| crystal | space group | functional | result |
|---|---|---|---|
| Ca3Zn2Bi4 | C2/m | r2SCAN+rVV10 | average QTAIM charge of Ca 1.38 e; average QTAIM charge of Zn 0.05 e; average QTAIM charge of Bi -1.06 e |
| KMnSbSe3 | P2_1/m | r2SCAN+rVV10 | ΔE_hull 16 meV atom⁻¹; cohesive energy E_c 3.38 eV/atom; crystallographic density D_x 4.23 g/cc; formation energy E_f calculated with spin–orbit coupling (SOC) -0.832 eV/atom |